transition-state theory on optB88-vdW//r2SCAN+rVV10 gives the reaction Ru(EtCp)(NC4H4) → Ru(EtCp)* + NC4H4* (Ru(EtCp)(NC4H4) = (ethylcyclopentadienyl)(pyrrolyl)ruthenium) at a full inhibitor layer of bis(dimethylamino)dimethylsilane (bound by SiMe2(NMe2)2 → SiC6H17N2* + ½ H2; 1.9 per nm²), less one molecule per cell, on bare ruthenium(0001) (in-plane cell area 1.57 nm², pressure of the gas 10 Pa) (remark: not checked against measurements; an unconfirmed saddle; with estimated vibrations) a log10 of the site-normalised net rate (s⁻¹) at 150 °C, parallel reactions not considered of -3.8, a log10 of the site-normalised net rate (s⁻¹) at 250 °C, parallel reactions not considered of -0.6 and a log10 of the site-normalised net rate (s⁻¹) at 350 °C, parallel reactions not considered of 0.6. transition-state theory on rev-vdW-DF2//r2SCAN+rVV10 gives the reaction O-[C4H12NSi]* + HfCl4 → O-HfCl3* + [C4H12NSi]Cl* at a full inhibitor layer of bis(dimethylamino)dimethylsilane (bound by SiMe2(NMe2)2 + H* → SiC4H12N* + C2H7N; 2.3 per nm²), less one molecule per cell, on hydroxylated monoclinic ZrO2(-111), with 4.5 bridging OH per nm² (1.33 nm² cell, gas at 10 Pa) (remark: not checked against measurements; the product can fall back, so it assumes a further step that takes 1 s; with estimated vibrations) a log10 of the site-normalised net rate (s⁻¹) at 150 °C, parallel reactions not considered of -15.9, a log10 of the site-normalised net rate (s⁻¹) at 250 °C, parallel reactions not considered of -12.5 and a log10 of the site-normalised net rate (s⁻¹) at 350 °C, parallel reactions not considered of -10.5. transition-state theory on HSE06-D3(BJ)//r2SCAN+rVV10 predicts that the reaction Ru(tmm)(CO)3 → Ru(tmm)(CO)2* + CO (Ru(tmm)(CO)3 = tricarbonyl(trimethylenemethane)ruthenium) on SiOCH, modeled as methylated amorphous SiO2 with 2.8 Si-CH3 and 1.4 OH per nm² (in-plane cell area 1.45 nm², pressure of the gas 10 Pa) (remark: r2SCAN+rVV10 missed its lab check on sticking probabilities; one patch of a glass that a learned potential made; the slab may have a lower form; with estimated vibrations) has a log10 of the site-normalised net rate (s⁻¹) at 150 °C, parallel reactions not considered of -15.1, a log10 of the site-normalised net rate (s⁻¹) at 250 °C, parallel reactions not considered of -12.3, a log10 of the site-normalised net rate (s⁻¹) at 350 °C, parallel reactions not considered of -10.4 and a log10 of the site-normalised net rate (s⁻¹) at 450 °C, parallel reactions not considered of -9.0. transition-state theory on r2SCAN+rVV10 gives the reaction Ru(tmm)(CO)3 → C7H5O3Ru* + H* (by C-H scission; Ru(tmm)(CO)3 = tricarbonyl(trimethylenemethane)ruthenium) on model Ru native oxide: disordered RuO2 overlayer on Ru(0001), 3.8 OH per nm² (in-plane cell area 1.57 nm², pressure of the gas 10 Pa) (remark: this method missed its lab check on sticking probabilities; a by-product's leaving isn't counted; includes a change of the surface's moments; one patch of a glass that a learned potential made; the adsorbed molecule has a nearly broken bond; the product can fall back, so it assumes a further step that takes 1 s; with estimated vibrations) a log10 of the site-normalised net rate (s⁻¹) at 150 °C, parallel reactions not considered of -12.2, a log10 of the site-normalised net rate (s⁻¹) at 250 °C, parallel reactions not considered of -12.6, a log10 of the site-normalised net rate (s⁻¹) at 350 °C, parallel reactions not considered of -12.8 and a log10 of the site-normalised net rate (s⁻¹) at 450 °C, parallel reactions not considered of -13.0. transition-state theory on optB88-vdW//r2SCAN+rVV10 gives the reaction AlMe3 → C3H8Al* + H* (by C-H scission; AlMe3 = trimethylaluminium) at a full inhibitor layer of butanethiol (bound by BuSH → C4H9S* + ½ H2; 6.1 per nm²) on bare copper(111) (in-plane cell area 1.48 nm², pressure of the gas 10 Pa) (remark: not checked against measurements; a structure isn't fully relaxed; from a constrained structure, not a true saddle; includes a rearrangement of the surface; the final products' energy is unknown; the inhibitors move aside, over an unknown barrier; with estimated vibrations) a log10 of the site-normalised net rate (s⁻¹) at 150 °C, parallel reactions not considered of -33.1, a log10 of the site-normalised net rate (s⁻¹) at 250 °C, parallel reactions not considered of -26.8 and a log10 of the site-normalised net rate (s⁻¹) at 350 °C, parallel reactions not considered of -22.6. transition-state theory on optB88-vdW//r2SCAN+rVV10 predicts that the reaction Mo(NtBu)2(NMe2)2 → Mo(NtBu)(NMe2)2* + NtBu* (Mo(NtBu)2(NMe2)2 = bis(tert-butylimido)bis(dimethylamido)molybdenum) at a full inhibitor layer of butanal (bound by butanal → C4H7O* + ½ H2; 4.0 per nm²) on bare tungsten(110) (in-plane cell area 1.48 nm², pressure of the gas 10 Pa) (remark: not checked against measurements; from a constrained structure, not a true saddle; its electronic state is in doubt; the final products' energy is unknown; with estimated vibrations) has a log10 of the site-normalised net rate (s⁻¹) at 150 °C, parallel reactions not considered of -74.7, a log10 of the site-normalised net rate (s⁻¹) at 250 °C, parallel reactions not considered of -61.7 and a log10 of the site-normalised net rate (s⁻¹) at 350 °C, parallel reactions not considered of -52.8. transition-state theory on optB88-vdW//r2SCAN+rVV10 predicts that the reaction O-H* + Hf(NMe2)4 → O-Hf(NMe2)3* + HNMe2 (Hf(NMe2)4 = tetrakis(dimethylamido)hafnium) at a full inhibitor layer of butylphosphonic acid (bound by BuPO3H2 + OH* → PC4H10O3* + H2O; 3.3 per nm²), less one molecule per cell, on amorphous HfO2 with 6.7 OH/nm² (in-plane cell area 1.19 nm², pressure of the gas 10 Pa) (remark: not checked against measurements; one patch of a glass that a learned potential made; other bonds change too; with estimated vibrations) has a log10 of the site-normalised net rate (s⁻¹) at 150 °C, parallel reactions not considered of 4.1, a log10 of the site-normalised net rate (s⁻¹) at 250 °C, parallel reactions not considered of 3.8 and a log10 of the site-normalised net rate (s⁻¹) at 350 °C, parallel reactions not considered of 2.4. transition-state theory on rev-vdW-DF2//r2SCAN+rVV10 gives the reaction [C2H5O]* + HfCl4 → Cl* + [C2H5O]HfCl3 at a full inhibitor layer of ethanol (bound by EtOH + OH* → C2H5O* + H2O; 5.4 per nm²), less one molecule per cell, on amorphous Al2O3 with 7.2 OH/nm² (in-plane cell area 1.11 nm², pressure of the gas 10 Pa) (remark: not checked against measurements; from a constrained structure, not a true saddle; one patch of a glass that a learned potential made; the products lie above the transition state; the slab has a lower form; with estimated vibrations) a log10 of the site-normalised net rate (s⁻¹) at 150 °C, parallel reactions not considered of 0.2, a log10 of the site-normalised net rate (s⁻¹) at 250 °C, parallel reactions not considered of 1.2 and a log10 of the site-normalised net rate (s⁻¹) at 350 °C, parallel reactions not considered of 0.9. transition-state theory on HSE06-D3(BJ)//r2SCAN+rVV10 predicts that the reaction Ru(C6H6)(chd·H)* + H2 → RuH(C6H6)(chd·H)* + H* (with that H on an atom that held the fragment) on amorphous Si3N4 with 4.3 NH2 and 4.3 NH per nm², carrying the product of N-H* + Ru(C6H6)(chd) → N-Ru(C6H6)(chd·H)* (in-plane cell area 1.16 nm², pressure of the gas 10 Pa) (remark: not checked against measurements; a lower path may exist; its edge-sharing tetrahedra may be unusually reactive; one patch of a glass that a learned potential made; the precursor's own reaction is doubtful; the product can fall back, so it assumes a further step that takes 1 s; the slab has a lower form; with estimated vibrations) has a log10 of the site-normalised net rate (s⁻¹) at 150 °C, parallel reactions not considered of -4.8, a log10 of the site-normalised net rate (s⁻¹) at 250 °C, parallel reactions not considered of -5.9, a log10 of the site-normalised net rate (s⁻¹) at 350 °C, parallel reactions not considered of -6.7 and a log10 of the site-normalised net rate (s⁻¹) at 450 °C, parallel reactions not considered of -7.3. transition-state theory on HSE06-D3(BJ)//r2SCAN+rVV10 predicts that the reaction O-H* + HfCl4 → O-HfCl3* + HCl at a full inhibitor layer of aniline (bound by aniline + OH* → C6H6N* + H2O; 2.7 per nm²), less one molecule per cell, on amorphous TiO2 with 4.1 OH/nm² (in-plane cell area 1.46 nm², pressure of the gas 10 Pa) (remark: not checked against measurements; one patch of a glass that a learned potential made; with estimated vibrations) has a log10 of the site-normalised net rate (s⁻¹) at 150 °C, parallel reactions not considered of 0.8, a log10 of the site-normalised net rate (s⁻¹) at 250 °C, parallel reactions not considered of 3.3 and a log10 of the site-normalised net rate (s⁻¹) at 350 °C, parallel reactions not considered of 4.0. transition-state theory on rev-vdW-DF2//r2SCAN+rVV10 gives the reaction RuCp2 → C10H9Ru* + H* (by C-H scission, on the surface's metal atoms; RuCp2 = bis(cyclopentadienyl)ruthenium) at a full inhibitor layer of pyridine (bound by pyridine → C5H4N* + ½ H2; 4.5 per nm²), less one molecule per cell, on bare TiN(100) (1.78 nm² cell, gas at 10 Pa) (remark: not checked against measurements; a higher saddle may lie on the way; assumes that the H is carried off; from a constrained structure, not a true saddle; other bonds change too; the inhibitors move aside, over an unknown barrier; with estimated vibrations) a log10 of the site-normalised net rate (s⁻¹) at 150 °C, parallel reactions not considered of -34.3, a log10 of the site-normalised net rate (s⁻¹) at 250 °C, parallel reactions not considered of -27.7 and a log10 of the site-normalised net rate (s⁻¹) at 350 °C, parallel reactions not considered of -23.2. transition-state theory on optB88-vdW//r2SCAN+rVV10 predicts that the reaction PhPO3H2 → C6H6O3P* + H* (by C-H scission; PhPO3H2 = phenylphosphonic acid) on bare molybdenum(110) (in-plane cell area 1.12 nm², pressure of the gas 10 Pa) (remark: r2SCAN+rVV10 missed its lab check on sticking probabilities; assumes that the H is carried off; with estimated vibrations) has a log10 of the site-normalised net rate (s⁻¹) at 150 °C, parallel reactions not considered of 3.9, a log10 of the site-normalised net rate (s⁻¹) at 250 °C, parallel reactions not considered of 4.3, a log10 of the site-normalised net rate (s⁻¹) at 350 °C, parallel reactions not considered of 4.2 and a log10 of the site-normalised net rate (s⁻¹) at 450 °C, parallel reactions not considered of 4.2. transition-state theory on ωB97M-V//r2SCAN+rVV10 gives the reaction Mo(NtBu)2(NMe2)* + H2 → MoH(NtBu)(NHtBu)(NMe2)* on AlN(0001), with NH2 on three in four of the top Al atoms and NH3 on the rest, carrying the product of N-H* + Mo(NtBu)2(NMe2)2 → N-Mo(NtBu)2(NMe2)* + HNMe2 (in-plane cell area 1.00 nm², pressure of the gas 10 Pa) (remark: not checked against measurements; the polar slab has an unscreened field; the precursor's own reaction is doubtful; the product can fall back, so it assumes a further step that takes 1 s; with estimated vibrations) a log10 of the site-normalised net rate (s⁻¹) at 150 °C, parallel reactions not considered of -21.8, a log10 of the site-normalised net rate (s⁻¹) at 250 °C, parallel reactions not considered of -18.0, a log10 of the site-normalised net rate (s⁻¹) at 350 °C, parallel reactions not considered of -17.0 and a log10 of the site-normalised net rate (s⁻¹) at 450 °C, parallel reactions not considered of -16.2. transition-state theory on rev-vdW-DF2//r2SCAN+rVV10 gives the reaction Ru(tmm)(CO)3 → Ru(tmm)(CO)2* + CO (Ru(tmm)(CO)3 = tricarbonyl(trimethylenemethane)ruthenium) at a full inhibitor layer of acetylacetone (enol) (bound by Hacac + OH* → C5H7O2* + H2O; 2.8 per nm²) on Cu2O(100) with 5.6 bridging OH per nm² (a model of copper's native oxide) (1.43 nm² cell, gas at 10 Pa) (remark: not checked against measurements; a higher saddle may lie on the way; from a constrained structure, not a true saddle; the constraint may raise the top; with estimated vibrations) a log10 of the site-normalised net rate (s⁻¹) at 150 °C, parallel reactions not considered of -37.4, a log10 of the site-normalised net rate (s⁻¹) at 250 °C, parallel reactions not considered of -30.5 and a log10 of the site-normalised net rate (s⁻¹) at 350 °C, parallel reactions not considered of -25.8. transition-state theory on rev-vdW-DF2//r2SCAN+rVV10 gives the reaction RuO4 → Ru* + O* + O* + O* + O* (in which further bonds part too) on bare C54-TiSi2(001) slab (in-plane cell area 1.57 nm², pressure of the gas 10 Pa) (remark: this method missed its lab check on sticking probabilities; a higher saddle may lie on the way; a lower path may exist; includes a rearrangement of the surface; other bonds change too; the adsorbed molecule has a nearly broken bond; the slab has a lower form) a log10 of the site-normalised net rate (s⁻¹) at 150 °C, parallel reactions not considered of 4.3, a log10 of the site-normalised net rate (s⁻¹) at 250 °C, parallel reactions not considered of 4.3, a log10 of the site-normalised net rate (s⁻¹) at 350 °C, parallel reactions not considered of 4.2 and a log10 of the site-normalised net rate (s⁻¹) at 450 °C, parallel reactions not considered of 4.2. transition-state theory on rev-vdW-DF2//r2SCAN+rVV10 gives the reaction MoCl5 → MoCl4* + Cl* at a full inhibitor layer of (dimethylamino)trimethylsilane (bound by SiMe3(NMe2) + H* → SiC3H9* + C2H7N; 3.9 per nm²) on amorphous Ta2O5 with 4.7 OH/nm² (in-plane cell area 1.27 nm², pressure of the gas 10 Pa) (remark: not checked against measurements; from a constrained structure, not a true saddle; includes a rearrangement of the surface; one patch of a glass that a learned potential made; the final products' energy is unknown; the slab has a lower form; with estimated vibrations) a log10 of the site-normalised net rate (s⁻¹) at 250 °C, parallel reactions not considered of -29.1, a log10 of the site-normalised net rate (s⁻¹) at 400 °C, parallel reactions not considered of -22.6 and a log10 of the site-normalised net rate (s⁻¹) at 550 °C, parallel reactions not considered of -18.5.